Simulation summary

Calculations on ilmenite SnTiO3 with r2SCAN yield a lowest optical-branch frequency at the BZ center (negative for an imaginary mode) of 81.94 cm-1, a lattice contribution to the thermal conductivity normal to the c axis at room temperature of 12.96 W/m·K and a phonon thermal conductivity along the c-axis at room temperature of 1.606 W/m·K.
Calculations on TaVFe4Ga2 in I4/mmm with MACE-MPA-0 (machine-learned potential) yield a lowest optical-branch frequency at the BZ center (negative for an imaginary mode) of 96.77 cm-1.
With rigid-ion Morse (force field), we obtain for ordered Mg0.4Zn0.6O in R3m a lowest optical-branch frequency at the BZ center (negative for an imaginary mode) of 54.07 cm-1.
With HSE06, we obtain for KAuCl2 in P63/mmc a lowest optical-branch frequency at the BZ center (negative for an imaginary mode) of 11.28 cm-1.